Computed values

DFT (r2SCAN) run on ferroelectric LiNbO3 [R3c], Hf on Nb's site finished: distance from the Hf atom to its nearest neighbour, O (charge +1) = 1.97 Å, displacement of the Hf atom from the lattice site (charge +1) = 0.15 Å